antipolar Pbca-HfO2 with 6.25% of the host cations replaced by aluminum and 1.56% of the oxygen sites left vacant to compensate, coherent with the (001) plane of the polar phase at -2% biaxial strain, in its own most stable orientation, one SQS supercell (Hf30Al2O63) / r2SCAN+rVV10 / volume/cation: 32.54 Å3 / σ_∥ (mean in-plane stress, tensile positive): 0.9 GPa
monoclinic HfO2, complex formed by a W-for-Hf substitution and the Hf vacancy (WHf–VHf), most favourable atomic arrangement for each defect charge / r2SCAN (remark: the supercell may bias an open shell's anisotropy; not checked against measurements) / linear strain dependence of the formation energy under in-plane biaxial tension on (001), defect charge -3, Fermi level pinned at the valence band edge: -139 meV/% / formation energy strain slope, uniaxial tension ∥ [100], q = -3, E_F − E_VBM = 0: -141 meV/%
short-circuited Pd(001)/KNbO3(001)/Pd(001) capacitor with a tetragonal P4mm film, 16 cation planes thick, ending in NbO2 below and KO above, fcc Pd strained to fit the film, abrupt single-domain model, polarized toward the top interface / RPBE on r2SCAN+rVV10 geometries (remark: not checked against measurements; carriers spilled into the film in r2SCAN+rVV10, so barriers and fields reflect a pinned band edge, not the interface) / electric field in the film perpendicular to the interfaces (positive in the polarisation direction): 1.6 MV/cm
AlH3(N(CH3)3) adsorbed on Al/Ni-terminated NiAl(110) precovered with 1.8 (Cp) per nm², cell cross-section 1.64 nm^2 / rev-vdW-DF2 / Bader net charge Q_ads: 0.35 e / Δφ on adsorption: -0.64 eV / top harmonic vibrational frequency of the adsorbed species: 3043 cm^-1
a-InGaZnO (In:Ga:Zn = 10:1:1), free of defects / r2SCAN ΔSCF (remark: such values missed their lab check; a learned potential made the glass) / change in the mean binding-energy difference O 1s less Ga 2p (relative to crystalline β-Ga2O3, mean over 4 quenched samples): -0.44 eV / change in the mean binding-energy difference O 1s less Ga 2p (relative to crystalline β-Ga2O3, lowest of 4 quenched samples): -0.54 eV / change in the mean binding-energy difference O 1s less Ga 2p (relative to crystalline β-Ga2O3, highest of 4 quenched samples): -0.34 eV / 1σ of Δ⟨E_B(O 1s) − E_B(Ga 2p)⟩ over 4 quenched samples: 0.09 eV / change in the mean binding-energy difference O 1s less In 3d (relative to crystalline In2O3, mean over 4 quenched samples): -0.10 eV / change in the mean binding-energy difference O 1s less In 3d (relative to crystalline In2O3, lowest of 4 quenched samples): -0.16 eV
*CCCH2CH(O)O + *O → *CCCHCH(O)O + *OH on W(110) / optB88-vdW//rev-vdW-DF2 (remark: the same calculation in rev-vdW-DF2 missed its lab check) / reaction barrier referenced to the separately adsorbed reactants: 2.25 eV
SiF(OSiH3)3 + H2O → SiH3(OH) + SiF(OH)(OSiH3)2 (in water), 1 molar in pure water, molecules treated as undissociated, explicit solvent omitted / PBE0-D3(BJ)/SMD//B3LYP-D4 (remark: checked against only a few measurements) / change in Gibbs energy on reaction at 25 °C: 6.0 kJ mol⁻¹
gaseous MoOF3 / ωB97M-V//PBE0-D3(BJ) / spin multiplicity 2S+1 of the electronic ground state: 2
perovskite phase of KTaO3, (001)-oriented film under -3% biaxial strain, space group P4mm, pseudocubic setting with a ≤ b / PBEsol (remark: not checked against measurements; functionals give different space groups) / lattice parameter a: 3.867 Å / cell parameter along the b axis: 3.867 Å / cell parameter along the c axis: 4.126 Å / volume per formula unit: 61.71 Å3 / average bond angle at the anions bridging octahedra: 172.0 deg
Sn-substituted anatase TiO2 (1 Sn on Ti sites per 8 formula units), (101) film biaxially strained by 0%, P-42m structure, indexed on the parent anatase cell, single domain, clamped at constant strain, 0 K / PBEsol (remark: the same calculation in r2SCAN+rVV10 missed its lab check) / cross-plane relative permittivity ε_r from the D–E chord between ±1 MV/cm: 55.8 / polarisation response to a 1 MV/cm field normal to the film, in the less polarisable sense: 4.79 μC cm⁻² / out-of-plane W_st at 1 MV/cm (stiffer field polarity): 2.36 J/cm³
Si(001)-(2×1):Cl, reaction SiH4(g) + Cl* → SiH3* + HCl(g) (exchange with a surface group; the two bonds swap partners) at a surface Ge atom next to Ge, periodic surface cell, 2.36 nm² / ωB97M-V//r2SCAN+rVV10 (remark: not checked against measurements) / adsorption energy before reaction (negative if bound): -0.16 eV
elementary step HCOOH* → HCOO* + H* on EtCp-covered Ru(0001) (1.3 EtCp nm⁻²), cell cross-section 1.59 nm^2 / harmonic transition-state theory on r2SCAN+rVV10//rev-vdW-DF2 (remark: the same calculation in rev-vdW-DF2 missed its lab check on clean surfaces' barriers) / log₁₀ of the forward rate constant k_f (s⁻¹) at 200 °C: 12.8 / log₁₀ of the forward rate constant k_f (s⁻¹) at 300 °C: 12.8 / log₁₀ of the forward rate constant k_f (s⁻¹) at 400 °C: 12.8 / 300 °C reverse rate constant per site at unit coverages, log10(k/s⁻¹): 0.4
interstitial hydrogen in amorphous gallium zinc oxide (Ga:Zn = 1:2), sample #7, 156 atoms / HISS + transition-state theory with r2SCAN prefactors (remark: a learned potential made the glass; the activation energy is too high, to judge by measurements) / diffusion activation energy of the defect (charge state +1, 100–400 °C): 1.53 eV / log10 of the pre-exponential factor of the diffusion coefficient in cm²/s, q = +1, from 100 to 400 °C: -1.4
a-InGaZnO4 (low density, 5.24 g/cc), In atom (neighbours O at 2.06, 2.10, 2.18, 2.50 and 2.52 Å; H at 1.79 Å; nearest metal Zn at 3.16 Å; 1.79 Å from the defect) at interstitial H (charge -1; as H on metal; nearest metals In at 1.8 Å, In at 1.9 Å, Zn at 2.6 Å, Ga at 2.8 Å and In at 3.4 Å) / r2SCAN (remark: not checked against measurements; a learned potential made the glass; usually not the lowest form at this charge; includes a lasting rearrangement of the glass; without the cell's charged background, about 0.2 eV higher per unit of positive charge; with the core hole its sign may differ) / In 1s binding energy shift without final-state effects, relative to the In average in the defect-free film: 0.20 eV / initial-state ΔBE(In 1s) vs. the same atom without the defect: 0.19 eV
SiIOC(CH3)(CHC(CH3)(O))* → SiOC(CH3)(CHC(CH3)(O))* + I* on Co/Si-terminated CoSi(100) / optB88-vdW//rev-vdW-DF2 (remark: not checked against measurements; close to its periodic image, so may depend on the cell's size) / ΔE of reaction with adsorbates at infinite separation: 0.30 eV
V_Pd on PdSi(001) (MnP prototype, Si termination), unreconstructed, termination with the lowest surface energy / r2SCAN (remark: this method missed its lab check on pure metals' adatoms; its lowest form is Si vacancy plus Pd vacancy plus Si adatom; a lower path may exist; a lower form of the defect may exist; may depend on the cell's size; this ideal face wouldn't be stable in equilibrium) / barrier height for migration along the [010] direction: 1.88 eV / diffusion barrier along [010] measured from the lowest-energy metastable state on the pathway: 0.94 eV / saddle-point energy for hopping along [010], referenced to the unreconstructed defect: 1.77 eV
reactant complex of the gas-phase reaction Ru(cyclo[CHCHCHCHN])(EtCp) + Si(OH)4 → Ru(OSi(OH)3)(EtCp) + cyclo[CHCHCHCHNH], singlet; second reactant: a molecular model of a silanol, in a model with no Si-H; surface modeled: silica / ωB97X-D3(BJ) / separation of the hydrogen and nitrogen atoms between which the reaction forms a bond: 1.75 Å / Mayer bond index of the H-N bond that the reaction creates: 0.07
CuZr2 in I4/mmm, r²SCAN geometry / HSE06 (remark: the lattice has imaginary phonons at 295 K in one or more functionals) / mean Fermi velocity v_F: 5.35 ×10⁵ m/s
amorphous silicon nitride with excess silicon and 13 at.% incorporated H (SiN:H, simulated as Si52N56H16), reaction Si-N + H2O → Si-OH + H-N of one molecule with one Si-N bond, at one 1.81 Å bond picked for a low product, with the attacked Si bonded to 1 H, 2 N and 1 Si, and the leaving N to 3 Si at angles of 107° and 133° to the bond, with the molecule beside it, before it reacts / r2SCAN+rVV10 (remark: the glass is a bond-switching model) / q_Bader(attacked Si): 2.22 e / partial charge (Bader) on the leaving N: -2.29 e / atoms-in-molecules (AIM) net charge of the molecule's oxygen: -1.26 e / transferred-H Bader charge: 0.61 e
Si2H6/a-Al2O3 with 7.2 surface OH groups per nm², associative (non-dissociative) adsorption at 0.90 nm⁻² / r2SCAN+rVV10 (remark: one small patch, and a learned potential made the glass; the surface is metastable, as it has a lower form) / vacuum energy level shift on adsorption: 0.04 eV
TiN(001)–amorphous HfO2–TiN(001) junction with O added at an areal density of 5.2 nm⁻², added Ti atom (bonded to 6 O at 1.80 to 2.42 Å; 2.6 Å into the amorphous HfO2 from the electrode's outer plane) at Ti on Hf's site (2.6 Å into the amorphous HfO2 from the electrode's outer plane) in a stack / r2SCAN ΔSCF (remark: atoms' shifts narrowly missed their lab check; one small model of the interface; the stack has a lower, rebuilt form; a final state screened by an electron from the metal, up to 1 eV under the poorly screened one) / Ti 2p3/2 binding energy relative to the Fermi level, calibrated to one measured line: 457.12 eV / Ti 2p BE shift vs. the mean BE inside the defect-free electrode: 2.06 eV
amorphous WO3 with 4.1 OH per nm² (a model of tungsten's native oxide), reaction RuCp2 → Ru(C5H5)* + C5H5* (RuCp2 = bis(cyclopentadienyl)ruthenium), 1.46 nm² cell / optB88-vdW//r2SCAN+rVV10 (remark: not checked against measurements; one patch of a glass that a learned potential made) / final-state energy with products adsorbed, relative to reactants at infinite separation: 1.54 eV
the gas-phase dissociative electron attachment e⁻ + Rh(OAc) → Rh⁻ + OAc / ωB97M-V//ωB97X-D3(BJ) (remark: not checked against measurements; an atom's spin-orbit lowering may be too small) / thermochemical reaction threshold ΔE(0 K): 2.85 eV
Cu in Fm-3m, Ta on Cu's site, 108-site supercell / r2SCAN (remark: the lone B has another site of nearly the same energy) / net Bader charge of tantalum: 1.16 e / shortest Ta-Cu interatomic distance: 2.59 Å / off-center displacement of Ta: 0.00 Å / number of nearest neighbors of the Ta atom: 12 / relaxation volume ΔV_rel: 7.9 Å3 / isotropic elastic dipole P_iso: 8.1 eV